Computed values

hafnium zirconate (P-4m2) was studied in LAK, where its calculated band-gap energy equals 5.0 eV. α-quartz SiO2 (P3221) was studied in r²SCAN, where its bulk modulus B equals 38 GPa. When it is measured, the bulk modulus is 36 GPa (quartz, 298 K).